Within HSE06 on r²SCAN geometries, a Ga atom (bonded to 4 O; 3.14 Å from the defect) at interstitial H (charge -1; as H on metal; nearest metals Ga at 1.5 Å, Zn at 2.1 Å, Ga at 2.7 Å, Zn at 2.9 Å and Ga at 3.1 Å) in amorphous Ga-Zn oxide (Ga:Zn = 1:1) (remark: such values missed their lab check; a learned potential made the glass; usually not the lowest form at this charge; includes a lasting rearrangement of the glass) is found to have a nuclear quadrupole coupling constant C_Q of ⁷¹Ga of -11.8 MHz.